1. gaseous OsF6⁺, doublet, cation of: osmium hexafluoride: ωB97X-D3(BJ) Hirshfeld charge on the Os atom 1.11 e, least positive Hirshfeld charge on one F atom -0.03 e, most positive Hirshfeld charge on one F atom 0.01 e, Hirshfeld spin population on the Os atom 0.64, lowest Hirshfeld spin population on one F atom -0.02, highest Hirshfeld spin population on one F atom 0.10